Calculated properties

Crystal	Case	Functional	Remark	E_TS(covered) − E_TS(clean), both relative to the gas phase [eV]
reaction Ir(MeCp)(chd)* → Ir(MeCp)* + chd* on Ir(211) precovered with 5.5 H per nm²	1.82 nm² cell, chd: 1,3-cyclohexadiene	optB88-vdW//rev-vdW-DF2	the same calculation in rev-vdW-DF2 missed its lab check on clean surfaces' barriers; the clean surface's value is doubtful	1.21